{"compound": "a-InGaZnO4 (low density, 5.53 g/cc)", "system": "O atom (bonded to 2 In and 1 Ga; 3.97 Å from the defect) at interstitial H (charge +1; as a hydroxyl; nearest metals Ga at 2.4 Å, In at 2.7 Å, Ga at 2.8 Å, Zn at 2.9 Å and In at 3.5 Å)", "method": "r2SCAN", "remark": "not checked against measurements; a learned potential made the glass; without the cell's charged background, about 0.2 eV higher per unit of positive charge; with the core hole its sign may differ", "O 1s binding energy shift in the initial-state approximation, relative to the O mean in the pristine film [eV]": -0.13, "O 1s binding energy shift in the initial-state approximation, relative to the same atom without the defect [eV]": 0.18}